Within GGA-PBE, monoclinic ordered In0.5Ga1.5O3 (Cm) is found to have a formation energy from the elements of -1.66 eV per atom.
Within GGA-PBE, WC-type molybdenum mononitride (P-6m2) is found to have a formation energy from the elements of -0.32 eV per atom. In the lab, MoN (phase not stated) shows a formation enthalpy of -17 kcal/mol.
monoclinic GeSn2N4 (Pm) was studied in MACE-MPA-0 (machine-learned potential), where its formation energy from the elements equals 0.17 eV per atom.
Within MACE-MPA-0 (machine-learned potential), trigonal SnMoS2Se2 (P3m1) (remark: doubtful: it includes the strain energy of another functional's geometry) is found to have a formation energy from the elements of -0.31 eV per atom.
tetragonal Pb3Hf2SnO9 (P4mm) was studied in GGA-PBEsol, where its formation energy from the elements equals -2.24 eV per atom.
tetragonal ordered Ga0.2Al0.8P (I-4) was studied in AM05 (remark: doubtful: it includes the strain energy of another functional's geometry), where its formation energy from the elements equals -0.50 eV per atom.
Cd2HgF6 (C2/c) was studied in SevenNet-0+D3(BJ) (machine-learned potential), where its formation energy from the elements equals -1.92 eV per atom.
Within GGA-PBE, hexagonal CaFe2AlC3 (P63/mmc) is found to have a formation energy from the elements of 0.18 eV per atom.